{"compound": "N on O's site in amorphous In-Ga oxide (In:Ga = 1:5)", "system": "at an O site originally bonded to Ga at 1.86 Å, Ga at 1.89 Å, In at 2.08 Å", "method": "HSE06 (relaxed in HSE06)", "remark": "a learned potential made the glass; not checked against measurements, and a related check on crystals missed; the RPA puts such levels lower in energy; one site in one model; includes a lasting rearrangement of the glass", "(-/+) defect level below the bottom of the conduction band [eV]": 1.63}
{"compound": "O at an interstitial site in amorphous In-Zn oxide (In:Zn = 1:3 at. ratio)", "system": "at a site where it rests at charge 0 as a peroxide ion, with O bonded to Zn at 1.94 Å, Zn at 2.08 Å, Zn at 2.15 Å, and O bonded to Zn at 1.99 Å, Zn at 2.14 Å, Zn at 2.29 Å", "method": "HISS", "remark": "a learned potential made the glass; not checked against measurements, and a related check on crystals missed; a single hole may be bound too weakly; one site in one model; includes a lasting rearrangement of the glass; a lower form of another sort isn't counted", "(-/0) defect level below the bottom of the conduction band [eV]": 0.04}
{"compound": "one Cl atom replacing one O atom in amorphous In-Ga-Zn oxide (In:Ga:Zn atomic ratio 4:2:3)", "system": "at an O site originally bonded to Ga at 1.82 Å, Zn at 1.97 Å, Zn at 2.02 Å, In at 2.26 Å", "method": "HISS", "remark": "a learned potential made the glass; not checked against measurements; one site in one model; one of its charges may have a lower form; includes a lasting rearrangement of the glass", "(-/+) defect level below the bottom of the conduction band [eV]": -0.68}
{"compound": "3R-molybdenum disulphide", "system": "Si in an interstitial position", "method": "DD-RSH-CAM", "remark": "a lower state may be missing; this method missed its lab check", "(0/2+) defect level below the bottom of the conduction band [eV]": 0.31}
{"compound": "rhombohedral BTO", "system": "As in an interstitial position", "method": "HSE", "remark": "a lower state may be missing; the host's gap is unsure; this method missed its lab check", "(+/3+) defect level below the bottom of the conduction band [eV]": 0.95, "(-/+) defect level below the bottom of the conduction band [eV]": 0.82}
{"compound": "interstitial O in amorphous In-Ga-Zn-O with an In:Ga:Zn atomic ratio of 1:2:1", "system": "at a site where it rests at charge 0 as a peroxide ion, with O bonded to Ga at 1.93 Å, Zn at 1.99 Å, and O bonded to Ga at 1.84 Å", "method": "DD-PBE0", "remark": "a learned potential made the glass; not checked against measurements, and a related check on crystals missed; one site in one model", "(2-/0) defect level below the bottom of the conduction band [eV]": 1.62, "(2-/0) defect level above the top of the valence band [eV]": 2.32}
{"compound": "amorphous In2O3 with an O vacancy", "system": "180-atom sample no. 6", "method": "r²SCAN", "remark": "a learned potential made the glass; not checked against measurements; the RPA puts such levels lower in energy; the neutral vacancy may ionise in a larger cell", "thermodynamic (+2/0) level measured downwards from the conduction band minimum, with the site optimized separately for each charge state [eV]": -0.79}
{"compound": "Cl on O's site in amorphous Ga-Zn oxide (Ga:Zn = 1:2)", "system": "at an O site originally bonded to Ga at 1.86 Å, Ga at 1.88 Å, Zn at 1.96 Å", "method": "r²SCAN", "remark": "a learned potential made the glass; not checked against measurements; one site in one model; in a larger cell the conduction band may take its electrons; includes a lasting rearrangement of the glass", "(-/+) defect level below the bottom of the conduction band [eV]": -0.64}